At the harmonic transition-state theory on r²SCAN+rVV10//rev-vdW-DF2 level, the surface reaction Ti(NH3)Br_ads → TiBr_ads + NH3_ads at the N/Ti-terminated (100) surface of TiN (remark: the same calculation in rev-vdW-DF2 missed its lab check on barriers) shows a log₁₀ of the forward rate constant kf (s⁻¹) at 200 °C of 7.8, a log₁₀ of the forward rate constant kf (s⁻¹) at 300 °C of 8.7 and a log₁₀ of the forward rate constant kf (s⁻¹) at 400 °C of 9.2. According to r²SCAN molecular dynamics, one impact of a neutral 25 eV Cl atom on bare Mo(110) (incident along the normal, on a line that passes 0.87 Å from Mo at the top and 0.84 Å from Mo 2.1 Å below the top, slab at 0 K, depths below the host's highest atom, negative above it) (remark: one trajectory, not a mean) has a distance between the projectile and the closest atom at time 32.2 fs of 1.85 angstrom, a distance between the projectile and the closest atom at time 42.2 fs of 1.89 angstrom, a distance between the projectile and the closest atom at time 51 fs of 2.47 angstrom, a distance between the projectile and the closest atom at time 59.6 fs of 3.10 angstrom and a distance between the projectile and the closest atom at time 68.5 fs of 3.52 angstrom. At the LAK on r²SCAN geometries level, an O atom (bonded to 3 In and 1 Ga; 2.73 Å from the defect) at an O vacancy holding one H (charge +1; as H on metal; the missing O was bonded to 2 In and 1 Ga; nearest metals Ga at 1.7 Å, In at 2.2 Å, In at 2.3 Å, Zn at 2.7 Å and Zn at 3.5 Å) in amorphous InGaZnO_x (In/Ga/Zn molar ratio 4/2/3) (remark: such values missed their lab check; a learned potential made the glass) shows an electric quadrupole coupling constant C_Q of the O-17 nucleus of -2.16 MHz. At the r²SCAN on HSE06 geometries level, a vacancy on the O sublattice neighboring substitutional N on the O site in α-aluminum oxide (space group R-3c, rhombohedral) (charge 0, spin 1/2, about C1 symmetry, nucleus: O with 4 Al at 1.88 to 2.00 Å, 1.94 Å from the atom with the most spin) (remark: in a test radical the isotropic part was over 25% off the all-electron value) shows a ¹⁷O hyperfine coupling (Axx + Ayy + Azz)/3 of -31.0 MHz and an A_dip(¹⁷O) (A∥ = A_iso + 2A_dip) of -4.69 MHz. At the HSE06 level, substitutional Hf on the Ge site in α-quartz germania (space group P3121, trigonal) (in its lowest form at each charge) (remark: not checked against measurements) shows a (+1/0) defect level above the top of the valence band of 0.17 eV, a dε(+1/0)/dP, referenced to the VBM of 31 meV/GPa and a d[EC − ε(+1/0)]/dP of 25 meV/GPa. At the r2SCAN level, interstitial Mo in 4H-silicon carbide (space group P63mc, hexagonal) (net spin 2 μB at charge +2 and 1 μB at charge +1) (remark: the spin is unsure; such values missed their lab check) shows a photoluminescence linewidth at 0 K for recombination of a conduction-band electron with the defect in charge state +2 of 0.36 eV. At the a collision-limit estimate on ωB97M-V//PBE0-D3(BJ) level, the gas-phase reaction SiHF3 → SiF3 + H (remark: not checked against measurements) shows a common logarithm of an upper bound on the high-pressure-limit rate constant in s⁻¹ at 200 °C of -29.7, a common logarithm of an upper bound on the high-pressure-limit rate constant in s⁻¹ at 300 °C of -21.6 and a common logarithm of an upper bound on the high-pressure-limit rate constant in s⁻¹ at 400 °C of -15.8. According to PBEsol, a substitutional Y dopant in face-centered cubic aluminum (remark: this method missed its lab check) has a hydrostatic strain-induced shift in formation energy at ΔV/V = -1.5% of 127 meV, a hydrostatic strain-induced shift in formation energy at ΔV/V = +1.5% of -122 meV, a formation energy relative to the unstrained crystal at -2% biaxial strain in the (111) plane of 231 meV, a formation energy relative to the unstrained crystal at +2% biaxial strain in the (111) plane of -143 meV, a formation energy change ΔE_form (uniaxial stress ∥ [100], -1% strain) of 23 meV and a formation energy change ΔE_form (uniaxial stress ∥ [100], +1% strain) of -26 meV. At the r²SCAN+rVV10 level, a free-standing (110) film of 8 cation layers cut from cubic (Fm-3m) HfO2 (with 3 H2O taken up on each face per 36 Å² cell) (remark: not checked against measurements; the film left that phase as it relaxed, and what it became depends on the search; some molecules are loosely bound and turn easily; sensitive to the arrangement of H) shows an average bond length d of OH with 3 cation neighbors on the higher-vacuum-level side of 2.25 angstrom, a mean Bader charge on OH coordinated to 3 cations on the higher-vacuum-level side of -0.69 e and a mean Bader charge of H2O bound to no cations (at the face with the higher vacuum level) of 0.01 e. According to a collision-limit estimate on r²SCAN-D4//PBE0-D3(BJ), the gas-phase reaction [MgI2]2 → 2 MgI2 (remark: not checked against measurements) has a common logarithm of an upper bound on the high-pressure-limit rate constant in s⁻¹ at 200 °C of 1.5, a common logarithm of an upper bound on the high-pressure-limit rate constant in s⁻¹ at 300 °C of 4.2 and a common logarithm of an upper bound on the high-pressure-limit rate constant in s⁻¹ at 400 °C of 6.1. According to RPBE on r²SCAN geometries, Mo on Ta's site in amorphous Ta50Si20N30 (mean over sites) (remark: not checked against measurements; a learned potential made the glass; the electronic state varies in some hops; sites were chosen for an easy hop of the host's atom) has a ΔE‡ for the hop into a neighboring Ta vacancy of 1.65 eV and a Q − Q_self for the vacancy hop, with Ta as the self-diffusing atom (barrier difference less binding) of -0.08 eV. At the LAK on r²SCAN geometries level, an O atom (bonded to 3 In; 3.84 Å from the defect) at interstitial H (charge -1; as H on metal; nearest metals In at 2.0 Å, In at 2.0 Å, Zn at 2.4 Å, Zn at 2.8 Å and In at 3.6 Å) in amorphous InGaZnO_x (In/Ga/Zn molar ratio 5/1/3) (remark: such values missed their lab check; a learned potential made the glass; usually not the lowest form at this charge) shows an electric quadrupole coupling constant C_Q of the O-17 nucleus of 5.56 MHz. According to LAK on r²SCAN geometries, an O atom (bonded to 1 In and 3 Zn at 2.00 to 2.11 Å) in amorphous In-Ga-Zn oxide (In:Ga:Zn = 5:1:6) (defect-free, quenched sample 2) (remark: such values missed their lab check; a learned potential made the glass) has an electric quadrupole coupling constant C_Q of the O-17 nucleus of -3.19 MHz. At the r²SCAN on r²SCAN+rVV10 geometries level, a surface Si atom (bonded to 3 N, and to O of the adsorbate; 2.4 Å below the adsorbate-free surface's top heavy atom) beside reacted CO2 (turned into CH2NO2 (with NH2 from the slab, on Si)) on a-Si3N4 with 4.3 NH2/nm² and 4.3 NH/nm² (coverage 0.86 per nm²) (remark: one small patch, and a learned potential made the glass; the surface is metastable, as it has a lower form; other products may be lower) shows a Q_Bader of Si (ground state) of 3.12 e and a Bader charge on core-ionised Si, counting the hole's positive charge of 3.20 e. According to harmonic transition-state theory on RPBE//rev-vdW-DF2, the surface reaction CH3CH2O_ads → CH3CHO_ads + H_ads on single-crystal Cu(111) has a log₁₀ of the forward rate constant kf (s⁻¹) at 200 °C of 2.8, a log₁₀ of the forward rate constant kf (s⁻¹) at 300 °C of 4.7, a log₁₀ of the forward rate constant kf (s⁻¹) at 400 °C of 6.1 and a common logarithm of the rate constant of the back reaction in s⁻¹ per site, at 300 °C and unit coverages of 5.2. According to ωB97X-D3(BJ), the product complex of the gas-phase protolysis Co(tmeda)Cl2 + HI → Co(tmeda)ClI + HCl (quartet; tmeda: tetramethylethylenediamine) has a hydrogen–chlorine distance for the bond that the reaction forms of 1.31 angstrom and a Mayer bond order of the H–Cl bond formed in the reaction of 0.87. At the RPBE//rev-vdW-DF2 level, an adlayer of CN on Ir(111) (1.03 nm² cell) shows a mean energy of formation per adspecies at a surface density of 9.7 nm⁻², relative to CH4(g), NH3(g) and H2(g) of 3.48 eV, a mean energy of formation per adspecies at a surface density of 10.7 nm⁻², relative to CH4(g), NH3(g) and H2(g) of 3.55 eV, a mean energy of formation per adspecies at a surface density of 11.6 nm⁻², relative to CH4(g), NH3(g) and H2(g) of 3.65 eV and a mean energy of formation per adspecies at a surface density of 15.5 nm⁻², relative to CH4(g), NH3(g) and H2(g) of 4.12 eV. At the transition-state theory on RPBE//r²SCAN+rVV10 level, the etch step (*O)2Si(OH)2 + H3PO4(g) → (*O)Si(OH)2(OPO(OH)2) + *OH (H3PO4 breaking the Si-O back bond; once the site has reacted with 1 H2O) on hydroxylated α-cristobalite SiO2(101) with 4.9 single silanols per nm² (1.63 nm² cell) (remark: r2SCAN+rVV10 missed its lab check on barriers; a higher saddle may lie on the way; the saddle may be that of another motion) shows a log10 r (r in s⁻¹ per free site) from the gas phase at 1 Torr, 600 °C of -6.2, a log10 of the rate constant (s⁻¹) from the adsorbed state at 25 °C of -13.4, a log10 of the rate constant (s⁻¹) from the adsorbed state at 250 °C of -2.6 and a log10 of the rate constant (s⁻¹) from the adsorbed state at 600 °C of 3.2. At the r2SCAN level, a Ga atom (bonded to 4 O; 2.99 Å from the defect) at interstitial H (charge +1; as a hydroxyl; nearest metals In at 2.6 Å, In at 2.7 Å, Ga at 3.0 Å, Ga at 3.0 Å and Zn at 3.4 Å) in am-InGaZnO4 (remark: such values missed their lab check; a learned potential made the glass) shows a NQCC C_Q for Ga-71 of -20.2 MHz and a quadrupole asymmetry parameter η of 0.63. According to r²SCAN-D4//ωB97X-D3(BJ), the electron-induced heterolytic cleavage W(O)H2 → WH2⁺ + O⁻ with isomerization of the cation in the gas phase (remark: not checked against measurements) has a thermochemical threshold at 0 K of 14.59 eV. At the RPBE + Boltzmann transport with electron-phonon scattering level, LiPdAl2 (space group Fm-3m, cubic) (remark: the same calculation in r2SCAN missed its lab check on Hall coefficients for a constant mean free path) shows a weak-field ordinary Hall coefficient at 295 K of 1.62 ×10⁻¹⁰ m³/C and a phonon-limited Hall mobility μH at 295 K of 25 cm² V⁻¹ s⁻¹. At the r2SCAN level, Al on Ga's site at the perfect basal screw dislocation in gallium nitride (GaN) (space group P63mc, hexagonal) (Burgers vector 1/3⟨11-20⟩, line along ⟨11-20⟩, core structure: shuffle set, in the middle of a six-membered ring, one defect per 12.7 Å of line) (remark: this method missed its lab check in Si) shows a defect–dislocation interaction energy, attraction counted as positive, Fermi energy 0.16 eV above the valence band edge of -0.02 eV and a defect–dislocation interaction energy, attraction counted as positive, Fermi energy 2.15 eV above the valence band edge of -0.02 eV. According to PBEsol, the band of the Si-Ge stretch of GeH3 bonded to Si (mixed with the motion of the slab's own bonds; one mode per cell) at the reacting site after the step GeH4(g) → GeH3* + H* (at two neighbouring top atoms (bare Si and bare Si)) on Si(111) surface with all other sites capped by H (1.2 nm² cell) (remark: the product may have lower forms) has an avg. bond length (stretching bonds) of 2.380 angstrom. At the optB88-vdW//rev-vdW-DF2 level, Si2H6* + Cl* → SiH3SiH2* + HCl* on the Si-terminated (10-11) surface of hexagonal MoSi2 (remark: the same calculation in rev-vdW-DF2 missed its lab check) shows an energy barrier measured from the isolated adsorbed reactants of 1.84 eV.